DFT (r2SCAN) gives Ag3GeI2F6 (C2/m, monoclinic) a PDOS(EF) of silver 4d orbitals per eV per atom of Ag of 0.57, a PDOS(EF) of germanium 4s orbitals per eV per atom of Ge of 0.001, a PDOS(EF) of germanium 4p orbitals per eV per atom of Ge of 0.005, a PDOS(EF) of iodine 5p orbitals per eV per atom of I of 1.51 and a PDOS(EF) of fluorine 2p orbitals per eV per atom of F of 0.069.